Simulation summary

Sn5C2Ge3 in R3m, under 4 GPa pressure by r²SCAN -> cell parameter a 3.950 Å, lattice parameter c 49.50 Å, density 6.223 g cm⁻³, average nearest-neighbour interatomic distance 2.352 Å, average distance from the Sn site to its first coordination shell 2.384 Å
Mg2CdZn3Se6 in P3m1 by r²SCAN -> cell parameter a 4.116 Å, lattice parameter c 20.36 Å, density 4.619 g cm⁻³, average nearest-neighbour interatomic distance 2.505 Å
Fe2P-type Pd2Ge by r²SCAN -> cell parameter a 6.675 Å, lattice parameter c 3.507 Å, density 10.51 g cm⁻³, average nearest-neighbour interatomic distance 2.527 Å, shortest Pd–neighbor distance in the first coordination shell 2.475 Å, maximum first-shell Pd–neighbour separation r_max 2.908 Å [experiment: a = 6.712, c = 3.408 Å (Fe2P type), density = 10.69 g/cm³ (Fe2P type, X-ray density)]
Ba2NI in R-3m by r²SCAN -> cell parameter a 4.206 Å, lattice parameter c 24.98 Å, density 5.409 g cm⁻³, average nearest-neighbour interatomic distance 3.030 Å